Computed values

At the PET-OMat-S (machine-learned potential) level, TiFe3Al2 (P4/mmm) shows a polycrystalline shear modulus in the Voigt-Reuss-Hill approximation of 85.73 GPa, a Hill Young's modulus E$_{H}$ of 218.3 GPa, a stiffness matrix element C11 of 244.5 GPa, a stiffness matrix element C12 of 108.8 GPa, a stiffness matrix element C13 of 120.2 GPa and a stiffness matrix element C33 of 258.5 GPa.
At the PET-OMat-S (machine-learned potential) level, Sn$_{3}$RuFe$_{2}$ (Imma) shows a polycrystalline shear modulus in the Voigt-Reuss-Hill approximation of 51.54 GPa, a Hill Young's modulus E$_{H}$ of 131.8 GPa, a highest Γ-point phonon frequency of the simulation cell of 239.1 cm⁻¹, a mixing energy relative to FeSn and RuSn in the P6/mmm structure of -12.68 meV/atom, a Poisson's ratio (Voigt–Reuss–Hill average) of 0.279 and a polycrystalline longitudinal elastic wave velocity v$_{l}$ of 4.465 km/s.
At the MEAM (force field) level, Ni$_{8}$CoMn$_{2}$Fe (P$\bar{3}$1m) shows a polycrystalline shear modulus in the Voigt-Reuss-Hill approximation of 78.40 GPa, a Hill Young's modulus E$_{H}$ of 205.2 GPa, a stiffness matrix element C11 of 293.6 GPa, a stiffness matrix element C12 of 138.5 GPa, a stiffness matrix element C13 of 107.3 GPa and a stiffness matrix element C33 of 313.5 GPa.
At the MACE-MPA-0 (machine-learned potential) level, CdKSbCl$_{6}$ (P312) shows a polycrystalline shear modulus in the Voigt-Reuss-Hill approximation of 5.28 GPa, a Hill Young's modulus E$_{H}$ of 14.00 GPa, a stiffness matrix element C11 of 28.00 GPa, a stiffness matrix element C12 of 15.87 GPa, a stiffness matrix element C13 of 8.45 GPa and a stiffness matrix element C33 of 12.89 GPa.
At the PET-OMat-S (machine-learned potential) level, Ga$_{3}$Fe$_{13}$ (Amm2) shows a polycrystalline shear modulus in the Voigt-Reuss-Hill approximation of 53.55 GPa, a Hill Young's modulus E$_{H}$ of 140.6 GPa, a Poisson's ratio (Voigt–Reuss–Hill average) of 0.312, a polycrystalline longitudinal elastic wave velocity v$_{l}$ of 4.922 km/s, a transverse sound velocity v$_{t}$ of the polycrystalline aggregate of 2.571 km/s and an elastic-constant Debye temperature T$_{D}$ of 374.3 K.
According to HSE06, Cu3TaNbO8 (P1) (remark: not the ground state) has a polycrystalline shear modulus in the Voigt-Reuss-Hill approximation of 58.15 GPa, a Hill Young's modulus E$_{H}$ of 149.7 GPa, a maximum site-projected spin moment of 0.763 μ_B, a mixing energy relative to Cu$_{3}$Nb$_{2}$O$_{8}$ and Cu$_{3}$Ta$_{2}$O$_{8}$ in the P$\bar{1}$ structure of 0.405 meV/atom, a Poisson's ratio (Voigt–Reuss–Hill average) of 0.287 and a polycrystalline longitudinal elastic wave velocity v$_{l}$ of 5.471 km/s.
According to PET-MAD-S 1.6+D3(BJ) (machine-learned potential), ZnHg2SSe2 (Cmc21) has a polycrystalline shear modulus in the Voigt-Reuss-Hill approximation of 17.56 GPa, a Hill Young's modulus E$_{H}$ of 47.76 GPa, a highest Γ-point phonon frequency of the simulation cell of 307.5 cm⁻¹, a Poisson's ratio (Voigt–Reuss–Hill average) of 0.360, a polycrystalline longitudinal elastic wave velocity v$_{l}$ of 3.357 km/s and a transverse sound velocity v$_{t}$ of the polycrystalline aggregate of 1.569 km/s.
At the PET-MAD-S 1.6 (machine-learned potential) level, Ba4C2N4Br2ICl (P1) shows a polycrystalline shear modulus in the Voigt-Reuss-Hill approximation of 10.97 GPa, a Hill Young's modulus E$_{H}$ of 29.56 GPa, a highest Γ-point phonon frequency of the simulation cell of 1936 cm⁻¹, a mixing energy relative to Ba$_{2}$CN$_{2}$BrI and Ba$_{2}$CN$_{2}$BrCl in the Cm structure of 5.144 meV/atom, a Poisson's ratio (Voigt–Reuss–Hill average) of 0.347 and a polycrystalline longitudinal elastic wave velocity v$_{l}$ of 3.364 km/s.